DFT results

## In₂Ga₄As₅Sb [Pm], substitutional Fe impurity at the Ga site (site 1 of 4), on 1 of 8 sublattice sites
r2SCAN meta-GGA results
substitution energy: 1.49 eV

## MgHgSn₂P₄ [I4̄], substitutional As impurity at the P site, on 1 of 16 sublattice sites
DFT (PBEsol) results
substitution energy: 0.05 eV

## YScPd [P31m], substitutional In impurity at the Sc site, on 1 of 9 sublattice sites
r2SCAN meta-GGA results
substitution energy: -0.94 eV

## In2GaAs3 [Pm], S substituting for As (site 3 of 6), 1 in 12
DFT (PBEsol) results
remark: doubtful
substitution energy: -0.25 eV

## Cd4HgS4Se [P1], Bi substituting for S (site 4 of 4), 1 in 12
DFT (PBEsol) results
remark: doubtful
substitution energy: 2.34 eV

## BaScAuTe₃ [Cmcm], substitutional S impurity at the Te site (3-fold site), on 1 of 18 sublattice sites
MACE-MPA-0 (machine-learned potential) results
substitution energy: -0.49 eV

## tribarium silicate (Ba₃SiO₅) [P4̄3m], substitutional Bi impurity at the Si site, on 1 of 4 sublattice sites
DFT-LDA results
remark: doubtful: it includes the strain energy of another functional's geometry
substitution energy: 7.95 eV

## CdI2-type hafnium ditelluride, substitutional Ir impurity at the Hf site, on 1 of 9 sublattice sites
r2SCAN meta-GGA results
remark: doubtful: it includes the strain energy of another functional's geometry
substitution energy: 2.81 eV